Compound	Symmetry	Case	Method	Remark	Result
Ru(chd)(CO)3 adsorbed on Ru(10-11)	-	chd: 1,3-cyclohexadiene	optB88-vdW//rev-vdW-DF2	the same calculation in rev-vdW-DF2 missed its lab check on binding energies; some starts fell apart, so it may be short-lived	harmonic free energy of adsorption at 10 Pa (200 °C) -2.73 eV; harmonic free energy of adsorption at 10 Pa (300 °C) -2.41 eV; harmonic free energy of adsorption at 10 Pa (400 °C) -2.09 eV
cubic BAs	F-43m	interstitial Mo, with the pure elements as reservoirs	rev-vdW-DF2 with HSE06 band edges	a lower state may be missing; not checked against measurements	formation energy with Fermi level in mid gap 5.21 eV; most stable charge with Fermi level in mid gap 0.00 e
B3Os2	P63/mmc	r2SCAN structure	r2SCAN	-	mean Fermi velocity 7.80 ×10⁵ m/s
breaking of the Si-O bond in a cluster model of SiO2, Si(OH)F2-OSiH3, on reaction with HF in the aqueous phase	-	3 further explicit waters, etchant at 1 mol/L, associative path	PBE0-D3(BJ)/SMD//B3LYP-D4	this method missed its lab check; the change with temperature is unreliable	log10 of the Eyring rate per bond in s⁻¹ (80 °C, 1 mol/L of etchant) 5.8